Calculated properties

Pb3HfSn2O9 (P4/mmm) by HSE06@PBE -> calculated E_gap 3.70 eV
RuAgO3 (Fd-3m) by PBE -> density of states within about 0.4 eV of the Fermi energy 0.770 states/eV per atom
ordered GaTe0.75Se0.25 (P3m1), ε_[0001] = +3%, uniaxial by r²SCAN+D3(BJ) -> unit-cell parameter a 3.989 Å, lattice constant c 17.23 Å, crystal density 5.178 g/cc, mean nearest-neighbour distance 2.525 Å, shortest Se–X distance (X in the first shell) 2.535 Å, longest Se–neighbour distance in the first coordination sphere 2.535 Å
tetragonal rutile stannic oxide, P = 4 GPa by PBE (remark: doubtful: the gap is so narrow that the bands may be inverted) -> effective mass of electrons 0.13 m_e; vs observed: SnO2 (P42/mnm) at ambient pressure: electron mass = 0.3 m_e (density-of-states)
Cs2PtH3F3 (Fmm2) by PET-MAD-S 1.6 (machine-learned potential) -> G_H 7.29 GPa, polycrystalline Young's modulus (Hill) 19.28 GPa, ν_VRH 0.323, polycrystalline P-wave velocity 2.382 km/s, transverse wave speed c_T in a polycrystalline solid 1.218 km/s, θ_D^el 150.8 K
MgGeO2 (P4/nmm) by rev-vdW-DF2 (remark: without LO-TO splitting) -> ω_max(Γ) 728 cm⁻¹
yttrium orthotantalate (P-4m2) by WC -> hole effective mass (harmonic mean over directions) 1.342 m_e
ordered W0.5Mo0.5O3 (P4cc), -2.4% (001) biaxial strain by HSE06@PBE -> calculated E_gap 2.63 eV